Relaxed structures from a DFT study of an In vacancy near the interface of Al2O3 on cation-terminated In0.5Ga0.5As(001)

They can include metastable forms and reference structures, such as a clean host or a free molecule. Learned potentials proposed many of the starting structures, and made any amorphous part.

A periodic cell (Al58As48Ga28H2In27O98, charge -2, net moment 1 μB), relaxed in r2SCAN:
261
Lattice="11.849 0 0 0 11.7451 0 0.4268 0.5867 31.418" pbc="T T T"
Ga 9.052 3.1 0.046
Ga 2.146 2.426 0.08
In 6.533 5.744 0.063
O 7.969 10.671 0.173
In 11.418 6.697 0.298
In 6.15 0.072 0.513
Ga 2.893 9.195 0.874
Ga 9.13 9.417 0.891
As 4.469 4.69 1.451
As 10.274 4.71 1.624
As 7.708 1.801 1.703
As 7.655 7.575 1.759
As 1.186 1.101 1.905
As 1.601 7.433 1.861
As 10.806 10.962 1.868
As 4.455 10.609 2.051
In 0.115 3.195 3.03
In 5.998 3.329 3.051
Ga 3.238 6.037 3.12
Ga 9.155 0.358 3.247
Ga 8.931 6.076 3.222
In 6.07 8.983 3.303
In 0.14 9.136 3.292
Ga 2.951 0.284 3.392
As 4.461 1.803 4.644
As 1.759 4.613 4.578
As 7.705 10.562 4.645
As 10.359 1.903 4.75
As 7.583 4.64 4.722
As 4.386 7.594 4.734
As 10.345 7.587 4.665
As 1.727 10.489 4.876
In 0.157 6.11 6.048
In 6.047 0.271 6.076
In 11.921 0.324 6.144
Ga 3.075 3.202 6.119
Ga 9.007 9.076 6.129
Ga 8.962 3.241 6.212
In 6.018 6.141 6.159
Ga 3.091 9.044 6.262
As 7.604 1.726 7.646
As 1.714 1.753 7.63
As 4.415 4.667 7.633
As 10.383 4.71 7.622
As 7.628 7.629 7.627
As 4.473 10.57 7.644
As 10.348 10.555 7.622
As 1.688 7.561 7.653
Ga 3.076 0.281 9.077
Ga 8.984 0.26 9.086
In 6.018 3.21 9.095
In 11.952 3.213 9.088
Ga 3.062 6.117 9.093
Ga 9.015 6.171 9.066
In 6.037 9.086 9.108
In 11.934 9.072 9.071
As 7.642 4.705 10.544
As 1.682 10.554 10.538
As 4.422 1.749 10.579
As 10.357 1.729 10.569
As 1.681 4.697 10.58
As 4.436 7.579 10.566
As 10.361 7.603 10.587
As 7.636 10.543 10.588
In 6.064 0.312 12.025
Ga 3.047 3.232 12.001
Ga 9.005 3.24 11.998
Ga 3.022 9.047 11.957
Ga 8.981 9.051 12.031
In 11.95 0.258 12.052
In 6.064 6.151 12.059
In 11.955 6.151 12.084
As 4.407 10.513 13.357
As 1.665 1.823 13.484
As 7.646 1.827 13.492
As 4.43 4.667 13.491
As 10.331 10.498 13.502
As 10.37 4.651 13.552
As 7.667 7.593 13.579
As 1.683 7.657 13.554
Ga 3.086 0.28 14.742
Ga 9.005 0.306 14.885
Ga 3.068 6.133 14.932
In 6.001 9.147 14.888
In 5.983 3.205 15.007
In 11.944 3.224 15.102
Ga 9.031 6.079 15.065
In 11.82 9.001 15.064
As 1.621 10.716 16.206
As 4.505 1.484 16.332
As 7.469 10.781 16.299
As 4.513 7.575 16.381
As 10.381 1.592 16.5
As 7.657 4.555 16.532
As 1.781 4.723 16.489
As 10.393 7.449 16.686
Ga 2.916 9.072 17.401
Ga 8.771 9.132 17.488
Ga 3.081 2.925 17.629
In 6.428 6.457 17.797
In 0.441 0.496 18.019
Ga 8.892 2.836 18.002
O 1.545 8.02 18.145
In 6.096 0.415 18.277
In 0.515 6.202 18.312
O 7.393 8.182 18.381
O 1.634 2.136 18.588
O 7.869 1.509 18.917
O 4.351 3.349 18.939
H 9.663 3.718 19.019
O 2.834 10.046 19.079
O 8.766 10.189 19.108
O 3.384 6.033 19.503
O 4.349 0.721 19.593
Al 1.378 9.008 19.579
O 5.747 10.269 19.665
O 0.746 4.631 19.766
Al 4.597 4.853 19.788
O 6.088 5.845 19.789
Al 7.243 9.317 19.751
O 11.524 9.349 19.813
O 11.692 11.776 19.953
Al 1.175 2.964 20.079
Al 10.217 10.658 20.118
Al 4.062 10.809 20.14
O 11.816 6.967 20.454
Al 4.406 2.262 20.579
Al 8.037 1.49 20.741
O 11.489 2.515 20.826
O 6.302 2.228 20.877
O 2.297 8.335 20.932
Al 3.123 6.825 20.992
O 9.601 0.501 21.096
O 2.628 2.941 21.091
O 7.223 8.223 21.179
Al 0.48 5.523 21.251
Al 11.034 8.348 21.321
O 4.776 4.038 21.374
Al 6.228 6.727 21.362
O 9.619 9.54 21.384
O 8.596 3.108 21.495
Al 11.455 0.857 21.632
O 3.217 10.636 21.786
Al 6.737 3.699 21.908
O 7.37 11.938 21.903
Al 10.321 3.297 21.957
O 2.147 5.673 21.98
O 4.578 6.94 21.971
O 4.339 1.2 22.166
O 10.978 4.925 22.23
O 1.275 0.946 22.389
Al 3.092 4.094 22.444
O 6.954 5.447 22.355
O 9.929 7.398 22.455
Al 8.527 8.56 22.481
O 0.373 9.057 22.493
Al 2.188 9.26 22.459
Al 6.014 1.081 22.624
Al 9.014 11.5 22.796
Al 2.897 12.119 22.821
O 10.9 11.435 22.99
O 11.031 2.337 23.265
O 6.553 2.691 23.345
Al 10.29 6.041 23.499
O 1.625 3.767 23.605
O 2.909 8.113 23.619
O 8.571 9.972 23.64
O 4.188 4.761 23.699
Al 1.063 2.077 23.806
Al 3.83 6.572 23.818
O 7.635 7.694 23.803
Al 11.834 10.221 23.796
O 8.886 1.157 23.937
O 1.817 10.339 24.046
Al 7.279 6.003 24.054
O 8.964 5.179 24.242
O 6.219 0.456 24.375
O 2.827 1.306 24.35
O 11.765 6.369 24.441
Al 7.381 1.774 24.585
Al 1.2 5.124 24.739
O 5.328 6.842 24.699
Al 10.321 1.714 24.946
Al 8.185 8.95 25.08
Al 2.414 8.981 25.094
O 2.646 5.973 25.227
O 11.004 9.534 25.171
O 12.108 1.504 25.255
Al 5.06 4.641 25.252
O 6.812 4.794 25.25
O 6.37 9.559 25.359
O 9.464 7.568 25.556
Al 8.551 4.165 25.75
Al 11.401 7.781 25.713
O 10.269 3.394 25.833
Al 3.732 1.462 25.881
Al 5.419 8.178 25.882
Al 6.125 11.235 25.881
O 7.895 2.526 26.014
O 4.665 3.025 25.965
O 1.246 8.328 26.203
O 3.744 8.744 26.201
O 9.772 0.526 26.304
O 1.075 4.319 26.316
O 4.603 11.804 26.522
Al 10.3 10.516 26.645
O 8.594 9.737 26.655
Al 0.761 1.016 26.848
O 4.548 5.393 26.871
O 12.153 11.113 26.893
Al 2.656 5.124 27.027
O 2.415 1.487 27.093
Al 11.479 3.649 27.118
O 11.134 6.582 27.056
Al 9.366 6.687 27.084
O 6.578 7.512 27.082
O 6.987 12.062 27.23
O 8.678 5.097 27.278
Al 8.472 1.338 27.439
Al 2.635 8.115 27.619
Al 4.885 3.68 27.756
O 11.611 2.054 27.912
O 1.929 6.469 27.975
Al 7.626 8.911 28.036
O 10.843 9.425 28.103
O 3.151 3.826 28.185
Al 5.589 6.405 28.159
O 4.181 7.582 28.424
O 6.027 9.781 28.385
Al 5.444 12.068 28.406
O 4.942 2.088 28.465
O 8.42 2.72 28.533
O 6.189 4.714 28.546
Al 12.113 6.236 28.451
O 8.859 7.532 28.48
Al 0.445 10.337 28.463
Al 3.113 1.926 28.712
O 11.745 4.525 28.687
O 2.024 9.513 28.671
Al 7.919 4.314 28.765
O 9.336 12.182 28.9
O 3.705 11.911 29.147
Al 10.877 1.174 29.358
Al 10.009 8.55 29.439
Al 5.173 8.659 29.431
O 8.474 9.62 29.466
O 12.005 11.626 29.554
O 11.456 7.232 29.681
O 6.222 7.24 29.754
Al 8.166 11.268 29.838
O 1.804 2.263 29.872
Al 2.893 10.579 29.888
O 6.553 12.021 29.881
Al 0.503 3.493 30.019
O 10.814 2.634 30.496
O 8.323 4.83 30.456
O 4.173 9.458 30.579
O 10.47 8.884 31.159
H 4.109 2.906 31.288
O 1.329 4.389 31.266
O 2.113 10.79 31.412

A periodic cell (Al58As48Ga28H2In27O98, charge -1), relaxed in r2SCAN:
261
Lattice="11.849 0 0 0 11.7451 0 0.4268 0.5867 31.418" pbc="T T T"
O 1.62 10.096 0.013
Ga 9.014 3.039 0.078
In 11.463 6.463 0.194
O 7.863 10.532 0.174
In 6.137 11.753 0.51
Ga 2.847 9.103 0.875
Ga 9.066 9.289 0.873
As 7.673 1.742 1.714
As 10.266 4.64 1.656
As 10.7 10.867 1.674
As 2.662 2.558 1.764
As 7.556 7.428 1.826
As 4.341 4.488 1.949
As 1.57 7.335 1.864
As 4.428 10.568 2.01
In 0.325 3.32 3.008
Ga 9.176 0.242 3.16
In 0.126 9.183 3.151
In 6.156 3.215 3.321
Ga 8.991 6.052 3.273
In 6.029 8.975 3.336
Ga 3.277 0.495 3.352
Ga 3.034 6.029 3.39
As 10.487 1.844 4.578
As 10.395 7.629 4.648
As 1.773 10.652 4.645
As 7.707 10.536 4.652
As 7.691 4.674 4.819
As 4.377 7.588 4.781
As 4.61 1.794 4.9
As 1.671 4.635 4.854
In 0.126 0.317 6.105
Ga 9.031 9.07 6.127
In 6.157 0.183 6.239
Ga 9.132 3.207 6.159
In 0.095 6.21 6.202
In 6.041 6.155 6.218
Ga 3.074 9.171 6.168
Ga 3.103 3.207 6.262
As 7.733 1.747 7.64
As 7.661 7.642 7.65
As 1.721 7.682 7.644
As 10.386 10.568 7.596
As 1.719 1.721 7.672
As 4.458 4.689 7.696
As 10.402 4.693 7.681
As 4.468 10.546 7.687
Ga 3.091 0.274 9.123
Ga 9.052 0.27 9.104
In 0.14 3.209 9.137
In 6.093 3.202 9.101
Ga 3.082 6.185 9.092
Ga 9.017 6.161 9.1
In 6.049 9.07 9.144
In 11.943 9.112 9.106
As 10.391 1.735 10.608
As 4.461 1.757 10.573
As 1.714 4.736 10.571
As 7.665 4.704 10.574
As 4.449 7.585 10.601
As 10.377 7.609 10.591
As 1.693 10.568 10.58
As 7.662 10.561 10.573
In 6.088 0.313 12.034
Ga 9.027 3.245 12.032
Ga 3.08 3.258 11.991
Ga 3.024 9.048 11.986
Ga 8.99 9.065 12.032
In 11.97 0.268 12.1
In 6.085 6.15 12.077
In 11.972 6.156 12.096
As 4.416 10.522 13.356
As 7.657 1.828 13.505
As 1.686 1.859 13.487
As 4.466 4.663 13.494
As 10.341 10.499 13.51
As 10.368 4.683 13.567
As 7.671 7.611 13.571
As 1.679 7.667 13.573
Ga 3.085 0.284 14.734
Ga 9.001 0.293 14.892
Ga 3.108 6.151 14.904
In 6.011 9.159 14.89
In 5.997 3.197 15.034
In 11.895 3.204 15.102
Ga 9.069 6.159 15.097
In 11.764 8.96 15.101
As 1.589 10.721 16.172
As 4.531 1.435 16.331
As 7.482 10.767 16.311
As 1.863 4.633 16.401
As 4.506 7.596 16.385
As 10.363 1.577 16.522
As 7.684 4.555 16.523
As 10.434 7.413 16.761
Ga 2.916 9.131 17.389
Ga 8.788 9.09 17.47
Ga 3.086 2.836 17.619
In 6.428 6.436 17.766
In 0.424 0.462 18.025
Ga 8.874 2.828 18.024
O 1.563 8.039 18.128
In 6.102 0.373 18.28
In 1.153 6.044 18.437
O 7.377 8.161 18.354
O 1.62 2.106 18.595
O 7.848 1.491 18.932
O 4.3 3.353 18.942
H 9.632 3.691 19.062
O 2.791 10.083 19.075
O 8.742 10.161 19.105
O 3.206 6 19.534
O 4.355 0.717 19.606
Al 1.352 9.003 19.578
O 5.719 10.244 19.65
Al 7.219 9.289 19.721
O 0.733 4.559 19.846
Al 4.511 4.854 19.791
O 5.954 5.893 19.756
O 11.494 9.316 19.796
O 11.668 11.743 19.963
Al 1.157 2.888 20.112
Al 10.19 10.623 20.111
Al 4.042 10.806 20.141
O 11.943 6.971 20.526
Al 4.393 2.256 20.588
Al 8.007 1.47 20.752
O 11.459 2.468 20.844
O 6.278 2.238 20.889
O 2.329 8.373 20.923
O 9.569 0.471 21.112
O 2.61 2.886 21.111
Al 3.056 6.827 21.059
O 7.2 8.202 21.157
Al 0.452 5.489 21.304
Al 6.192 6.717 21.344
Al 11.042 8.319 21.317
O 4.719 4.044 21.368
O 9.617 9.52 21.391
O 8.571 3.08 21.521
Al 11.422 0.815 21.645
O 3.215 10.644 21.8
Al 6.74 3.676 21.927
O 7.332 11.93 21.918
Al 10.295 3.259 21.968
O 2.129 5.644 22.041
O 4.544 6.897 21.967
O 4.316 1.212 22.192
O 10.936 4.889 22.247
O 6.921 5.433 22.333
O 1.245 0.913 22.411
O 9.908 7.369 22.427
Al 3.074 4.051 22.453
Al 8.51 8.539 22.458
O 0.367 9.065 22.485
Al 2.182 9.27 22.463
Al 5.982 1.065 22.65
Al 8.982 11.477 22.8
Al 2.88 12.116 22.83
O 10.867 11.422 23.025
O 11.001 2.298 23.278
O 6.527 2.674 23.368
Al 10.238 6.025 23.493
O 1.596 3.726 23.598
O 2.893 8.088 23.606
O 8.537 9.949 23.629
O 4.167 4.714 23.718
Al 1.024 2.046 23.822
Al 3.81 6.534 23.822
O 7.608 7.679 23.778
Al 11.818 10.202 23.801
O 8.84 1.122 23.962
Al 7.216 5.999 24.045
O 1.803 10.316 24.06
O 8.913 5.163 24.232
O 2.795 1.266 24.382
O 11.732 6.354 24.412
O 6.166 12.182 24.41
Al 7.34 1.744 24.615
Al 1.16 5.105 24.699
O 5.323 6.835 24.668
Al 10.288 1.67 24.939
Al 2.396 8.947 25.086
Al 8.16 8.926 25.06
Al 5.046 4.545 25.243
O 6.779 4.761 25.233
O 2.606 5.951 25.204
O 10.974 9.503 25.165
O 12.076 1.507 25.29
O 6.346 9.539 25.373
O 9.426 7.54 25.528
Al 8.504 4.137 25.724
Al 11.378 7.758 25.682
O 10.207 3.349 25.794
Al 3.69 1.411 25.911
Al 5.398 8.148 25.871
Al 6.098 11.207 25.917
O 7.84 2.503 26.047
O 4.658 2.951 25.986
O 1.223 8.303 26.193
O 3.723 8.704 26.197
O 9.749 0.502 26.331
O 1.026 4.297 26.274
O 8.571 9.703 26.646
Al 10.273 10.481 26.644
O 4.582 11.781 26.594
O 4.525 5.35 26.834
Al 0.723 0.98 26.872
O 12.127 11.074 26.863
Al 11.428 3.604 27.046
Al 2.617 5.108 26.961
O 11.107 6.583 27.02
O 2.377 1.443 27.137
Al 9.342 6.655 27.054
O 6.544 7.468 27.081
O 8.649 5.063 27.253
O 6.961 12.037 27.266
Al 8.45 1.308 27.456
Al 2.602 8.079 27.607
Al 4.844 3.651 27.747
O 11.604 2.051 27.941
O 1.899 6.425 27.944
Al 7.607 8.869 28.019
O 3.095 3.806 28.112
Al 5.546 6.356 28.132
O 10.808 9.44 28.133
Al 12.078 6.191 28.41
O 4.144 7.533 28.421
O 6.013 9.711 28.403
Al 0.439 10.316 28.44
Al 5.391 12.08 28.429
O 4.88 2.096 28.543
O 6.172 4.672 28.517
O 8.831 7.482 28.463
O 8.431 2.683 28.558
O 11.567 4.507 28.58
Al 7.905 4.275 28.731
O 2.009 9.486 28.66
Al 3.051 1.913 28.751
O 9.322 12.137 28.948
O 3.639 11.917 29.21
Al 10.859 1.142 29.369
Al 9.989 8.493 29.434
Al 5.133 8.606 29.432
O 8.452 9.565 29.451
O 12.094 11.673 29.489
O 11.45 7.236 29.61
O 6.146 7.15 29.78
Al 8.117 11.203 29.83
Al 12.222 3.548 29.931
Al 2.844 10.546 29.907
O 6.519 11.999 29.876
O 1.886 2.556 29.984
O 10.799 2.615 30.517
H 4.055 4.721 30.469
O 8.294 4.774 30.452
O 4.146 9.426 30.582
O 1.085 4.9 30.839
Ga 2.741 4.053 30.882
O 10.37 8.698 31.187
In 7.023 6.269 31.413

A periodic cell (Al58As48Ga28H2In27O98, charge -1), relaxed in r2SCAN:
261
Lattice="11.849 0 0 0 11.7451 0 0.4268 0.5867 31.418" pbc="T T T"
Ga 9.022 3.083 0.009
O 1.593 10.025 0.064
In 11.378 6.615 0.163
O 7.867 10.588 0.195
In 6.144 0.089 0.533
Ga 2.844 9.026 0.889
Ga 9.088 9.376 0.895
As 2.952 2.891 0.955
As 10.327 4.652 1.573
As 7.765 1.749 1.693
As 4.535 4.657 1.712
As 10.782 10.888 1.692
As 1.573 7.263 1.848
As 7.657 7.426 1.764
As 4.481 10.471 1.976
In 0.676 3.408 2.533
In 0.128 9.106 3.12
Ga 9.281 0.271 3.192
In 6.168 3.226 3.156
Ga 9.032 6.016 3.24
Ga 3.175 6.034 3.307
In 6.145 8.915 3.303
Ga 3.435 11.708 3.713
As 10.663 1.925 4.442
As 10.422 7.569 4.639
As 7.771 10.527 4.626
As 1.791 4.54 4.678
As 4.605 1.77 4.756
As 7.719 4.596 4.756
As 4.475 7.556 4.767
As 1.722 10.419 4.809
In 0.12 0.341 6.07
Ga 9.223 3.152 6.065
In 0.178 6.087 6.078
Ga 9.069 9.036 6.112
In 6.193 0.183 6.175
Ga 3.131 3.143 6.205
In 6.113 6.083 6.19
Ga 3.139 9.008 6.26
As 1.764 1.674 7.645
As 7.792 1.715 7.585
As 10.459 4.642 7.623
As 1.747 7.527 7.647
As 7.706 7.594 7.629
As 10.433 10.532 7.57
As 4.502 4.618 7.651
As 4.528 10.513 7.656
Ga 3.139 0.226 9.102
Ga 9.079 0.217 9.073
In 6.146 3.15 9.068
In 0.179 3.165 9.108
Ga 3.132 6.084 9.1
Ga 9.077 6.113 9.065
In 6.1 9.029 9.125
In 0.143 9.05 9.062
As 7.706 4.664 10.549
As 1.734 10.513 10.548
As 4.509 1.713 10.552
As 10.422 1.687 10.577
As 1.748 4.666 10.578
As 4.492 7.537 10.578
As 10.422 7.565 10.567
As 7.702 10.514 10.568
In 6.123 0.268 12.028
Ga 3.12 3.195 11.993
Ga 9.061 3.197 12.01
Ga 3.069 9.005 11.972
Ga 9.033 9.012 12.022
In 6.116 6.1 12.072
In 12.006 6.114 12.086
In 12.004 11.963 12.072
As 4.452 10.481 13.357
As 1.719 1.797 13.478
As 7.687 1.792 13.496
As 4.476 4.628 13.5
As 10.371 10.46 13.501
As 10.415 4.618 13.553
As 1.721 7.623 13.56
As 7.71 7.563 13.572
Ga 3.122 11.992 14.747
Ga 3.1 6.095 14.939
In 6.037 9.109 14.896
Ga 9.035 12.008 14.891
In 6.021 3.164 15.026
In 11.977 3.182 15.111
Ga 9.066 6.049 15.068
In 11.849 8.965 15.077
As 1.638 10.698 16.206
As 4.518 1.459 16.348
As 7.483 10.761 16.302
As 4.532 7.547 16.386
As 10.394 1.556 16.511
As 7.688 4.529 16.538
As 1.8 4.694 16.492
As 10.409 7.424 16.694
Ga 2.928 9.048 17.403
Ga 8.778 9.109 17.495
Ga 3.08 2.895 17.646
In 6.442 6.421 17.805
In 0.445 0.46 18.044
Ga 8.893 2.795 18.022
O 1.54 8.004 18.13
In 6.083 0.392 18.299
In 0.534 6.175 18.318
O 7.397 8.155 18.382
O 1.621 2.118 18.596
O 7.839 1.497 18.945
O 4.338 3.322 18.959
H 9.666 3.671 19.041
O 2.823 10.032 19.075
O 8.751 10.177 19.109
O 3.343 6.001 19.504
O 4.335 0.706 19.624
Al 1.358 8.996 19.561
Al 7.232 9.297 19.746
O 5.736 10.256 19.654
O 0.713 4.613 19.773
Al 4.567 4.833 19.799
O 6.057 5.827 19.791
O 11.505 9.34 19.8
O 11.672 11.77 19.982
Al 1.149 2.948 20.084
Al 10.197 10.653 20.127
Al 4.045 10.791 20.148
O 11.794 6.951 20.453
Al 4.37 2.241 20.613
Al 7.995 1.481 20.773
O 11.463 2.505 20.835
O 6.262 2.218 20.918
O 2.272 8.318 20.913
Al 3.084 6.801 20.989
O 9.563 0.489 21.116
O 2.596 2.927 21.099
O 7.198 8.209 21.177
Al 0.44 5.507 21.26
Al 11.013 8.334 21.314
O 4.734 4.032 21.396
Al 6.197 6.716 21.359
O 9.602 9.526 21.382
O 8.56 3.097 21.523
Al 11.431 0.858 21.665
O 3.202 10.621 21.786
Al 6.705 3.692 21.941
O 7.328 11.939 21.946
Al 10.29 3.285 21.963
O 2.111 5.658 21.989
O 4.542 6.915 21.965
O 4.286 1.192 22.223
O 10.941 4.911 22.249
O 1.259 0.938 22.429
Al 3.064 4.084 22.448
O 6.905 5.445 22.37
Al 2.166 9.249 22.43
O 9.907 7.389 22.455
Al 8.507 8.551 22.479
O 0.353 9.049 22.486
Al 5.965 1.076 22.668
Al 8.981 11.496 22.808
Al 2.858 12.068 22.888
O 10.87 11.432 23.014
O 11.007 2.3 23.256
O 6.51 2.689 23.386
Al 10.243 6.039 23.515
O 1.605 3.755 23.617
O 2.887 8.113 23.596
O 8.55 9.966 23.637
O 4.148 4.743 23.733
Al 1.044 2.073 23.83
Al 3.819 6.573 23.809
O 7.613 7.702 23.807
Al 11.808 10.205 23.789
O 8.848 1.147 23.96
O 1.807 10.36 24.01
Al 7.193 6.027 24.071
O 8.895 5.199 24.244
O 6.162 0.471 24.441
O 2.789 1.264 24.436
O 11.73 6.348 24.451
Al 7.352 1.766 24.617
Al 1.179 5.125 24.733
O 5.322 6.881 24.664
Al 10.29 1.706 24.936
Al 8.164 8.946 25.075
Al 2.396 8.997 25.055
O 6.751 4.776 25.248
O 2.607 6.015 25.215
O 10.973 9.528 25.165
O 12.083 1.58 25.306
Al 5.018 4.564 25.271
O 6.341 9.588 25.367
O 9.448 7.563 25.564
Al 8.493 4.176 25.728
Al 11.385 7.772 25.728
O 10.21 3.397 25.754
Al 5.384 8.205 25.857
Al 6.095 11.244 25.946
Al 3.661 1.444 25.98
O 7.851 2.532 26.046
O 4.555 3.02 26.094
O 1.228 8.365 26.171
O 3.717 8.789 26.167
O 9.745 0.538 26.329
O 1.103 4.307 26.324
O 8.554 9.755 26.638
Al 10.262 10.52 26.618
O 4.577 11.822 26.64
O 4.516 5.399 26.831
O 12.155 11.113 26.832
Al 0.727 1.023 26.883
Al 11.43 3.62 27.006
Al 2.632 5.246 26.987
O 11.15 6.62 27.091
Al 9.387 6.676 27.095
O 6.532 7.535 27.065
O 2.37 1.523 27.226
O 8.626 5.106 27.257
O 6.956 12.087 27.294
Al 8.451 1.351 27.473
Al 2.578 8.144 27.574
Al 4.801 3.691 27.849
O 11.556 2.062 27.906
O 1.866 6.523 27.947
Al 7.585 8.92 28.009
Al 5.543 6.414 28.115
O 10.78 9.512 28.105
O 4.149 7.612 28.35
O 3.151 4.167 28.437
O 5.98 9.81 28.391
Al 0.428 10.349 28.406
O 11.409 4.494 28.519
O 8.808 7.545 28.453
Al 5.388 12.068 28.457
O 4.761 2.11 28.613
O 8.356 2.717 28.578
O 6.143 4.721 28.551
Al 12.09 6.146 28.564
Al 7.888 4.326 28.734
O 1.978 9.5 28.662
Al 2.987 1.747 28.923
O 9.337 12.202 28.976
O 3.641 11.836 29.274
Al 10.898 1.18 29.376
Al 9.96 8.571 29.408
Al 5.122 8.659 29.397
O 8.421 9.632 29.44
O 12.12 11.69 29.478
O 11.362 7.322 29.593
O 6.176 7.243 29.725
Al 12.238 3.581 29.839
Al 8.124 11.269 29.849
O 1.758 2.507 29.903
Al 2.795 10.485 29.949
O 6.512 12.05 29.909
Ga 2.883 4.826 30.286
O 1.047 5.192 30.321
O 8.277 4.831 30.447
H 3.835 6.053 30.383
O 10.818 2.667 30.511
O 4.119 9.386 30.593
O 10.385 8.843 31.153
In 6.946 6.312 31.393
